{"formula": "FeSi2", "sg": "P4/mmm", "case": "Ta substituting for Fe, 1 in 8", "xc": "BEEF-vdW", "D(E) averaged from about 0.4 eV below to about 0.4 eV above E_F [states/eV per atom]": 0.500}
{"formula": "tetragonal intermetallic MgRhZn", "sg": "No. 107", "case": "Sn substituting for Zn (Sn_Zn), site fraction 1/9", "xc": "r2SCAN", "D(E) averaged from about 0.4 eV below to about 0.4 eV above E_F [states/eV per atom]": 0.289}